Within PBEsol, YBS3 (space group C2/m) (+0.75% biaxial strain parallel to (001)) is found to have an energy relative to the unstrained structure of 0.815 meV per atom and an average of the two in-plane principal stresses (tension taken as positive) of 0.994 GPa.

Sr2Ta2O7 (space group C2/m) was studied in mTASK, where its hole effective mass m_h* harmonically averaged over directions equals 1.970 m0.

AlGaNSb (space group R3m) was studied in PBEsol, where its D(E) averaged from about 0.2 eV below to about 0.2 eV above E_F equals 0.223 states/eV per atom.

La2Co2O3S2 (space group I4/mmm) was studied in PBEsol (remark: not the ground state), where its ΔH_f equals -1.96 eV per atom.

CuPbSeTe (space group Pmn21) was studied in r²SCAN+rVV10, where its min. optical phonon freq. at Γ (imag. as negative) equals 18.90 cm-1.

Within PBEsol, Cd5SeTe4 (space group I-4m2) is found to have a hole effective mass m_h* harmonically averaged over directions of 0.141 m0, a VRH shear modulus G of 14.28 GPa, a VRH Young's modulus of 38.59 GPa, an elastic stiffness c11 of 66.87 GPa and an elastic stiffness c12 of 26.05 GPa.

Within SG4, CdFrCl3 (space group Pm-3m) (+1.5% shear deformation between [110] and [001]) is found to have an ε_s of 11.7.

InZr2As (space group Cm) was studied in r²SCAN, where its cell parameter a equals 6.333 Å, its unit cell dimension b equals 3.659 Å, its c-axis lattice parameter equals 8.047 Å, its crystal density equals 6.869 g/cm³, its average nearest-neighbour interatomic distance equals 2.754 Å and its mean As–neighbor distance (6 nearest neighbors) equals 2.637 Å.

Within HSE06, SrAsH (space group P2_1/m) (+0.8% biaxial strain parallel to (010)) is found to have a longest Sr–X distance (X = first-shell neighbor) of 2.764 Å and a strain perpendicular to the (010) plane of -0.526 %.

NiZnSb2 (space group P-3m1) (cell parameters taken from AuNiSb2) was studied in r²SCAN, where its D(E) averaged from about 0.2 eV below to about 0.2 eV above E_F equals 0.390 states/eV per atom, its mean magnitude of the group velocity on the Fermi surface equals 6.337 10⁵ m/s, its Drude ħω_p (rms average over x, y and z) equals 5.087 eV, its ab-plane unscreened plasma frequency equals 5.159 eV, its intraband plasma energy for polarisation parallel to the c axis equals 4.939 eV and its orientationally averaged ρλ figure of merit equals 14.61 10⁻¹⁶ Ω m².

AlY (space group Pm-3m) was studied in RPA@r²SCAN, where its ΔH_f equals -0.49 eV per atom.

Within r²SCAN+rVV10, BaIn2PbO6 (space group R-3) is found to have a ΔH_f of -1.87 eV per atom.

Within HSE06, RuPdAlGa (space group Pmmm) (on the lattice of RuPdZnGa) is found to have a theoretical electronic band gap of 0.00 eV.

CoAuP (space group F-43m) was studied in WC, where its magnetization M equals 0.42 Bohr magnetons per atom.

GaO (space group Immm) (+4.5% biaxial strain in the (001) plane, other dimensions held) was studied in DD-PBE0, where its theoretical electronic band gap equals 2.49 eV.

Within evGW0@r²SCAN, Zr3SnO8 (space group P-43m) is found to have a theoretical smallest direct gap of 6.009 eV.

Al2CuPtTi2 (space group P-6m2) was studied in EAM (force field), where its VRH shear modulus G equals 19.56 GPa, its VRH Young's modulus equals 54.88 GPa, its elastic stiffness c11 equals 128.6 GPa, its elastic stiffness c12 equals 87.22 GPa, its elastic stiffness c13 equals 56.23 GPa and its elastic stiffness c33 equals 196.7 GPa.

W2GeP (space group P4mm) was studied in r²SCAN+rVV10, where its volume per atom equals 14.4 Å3/atom.

Al2CaS4 (space group I422) was studied in PET-OMat-S (machine-learned potential), where its ΔH_f equals -1.39 eV per atom.

SrLiIn4Pd2 (space group Immm) was studied in r²SCAN, where its volume per atom equals 22.3 Å3/atom.

SnSeS4 (space group P2/m) (under an applied pressure of 8 GPa) was studied in HSE06, where its theoretical electronic band gap equals 1.29 eV.

Within PBEsol, ScAl5N6 (space group P-4m2) (-0.8% biaxial strain in the (110) plane) is found to have an energy relative to the unstrained structure of 1.109 meV per atom and an average of the two in-plane principal stresses (tension taken as positive) of -1.948 GPa.

Al2B4N3P3 (space group C222) (+1.5% uniaxial strain along [100]) was studied in HSE06, where its theoretical smallest direct gap equals 1.505 eV.

ordered Zr0.5Ti2.5WZn2 (space group I4/mmm) was studied in r²SCAN+D3(BJ), where its ΔH_f equals -0.20 eV per atom.